r2SCAN+rVV10 gives a (11-20)-oriented AlInPSb surface [#160] (film thickness 8.4 Å) an electron affinity χ of 3.98 eV.
HISS predicts that the neutral Si self-interstitial in CrP4Si4 [#1] (supercell size: 36 atoms) has a D(E) averaged from about 0.4 eV below to about 0.4 eV above E_F of 0.113 states/eV per atom, a spin polarization P close to the Fermi level of -72.18 %, a net spin magnetisation per cell of 6.014 μB and a largest on-site spin moment of 2.587 μB.
r²SCAN gives a (11-20)-oriented InSbTe2 surface [#160] (film thickness 10.7 Å) an ionisation energy of 4.43 eV.
GGA-PBEsol gives a neutral missing Cr atom in Cr2Te4Zn [#227] (supercell size: 28 atoms, reference: pure elements) a formation energy of 1.31 eV.